According to PBEsol, Pb4CdTe5 (No. 139) (+2% biaxial strain in the (001) plane, other dimensions held) has a calculated band gap of 0.19 eV.

According to PET-OMat-S (machine-learned potential), Pb3Mg2Se2Te3 (No. 160) has an average volume per atom of 29.6 Å³ per atom.

According to PBEsol, Pb2GeSiP4 (No. 82) has an average volume per atom of 22.4 Å³ per atom.

At the r2SCAN+rVV10 level, Cu2RhAl3 (No. 123) shows an average DOS within approximately ±0.2 eV of the Fermi level of 0.330 states/eV per atom.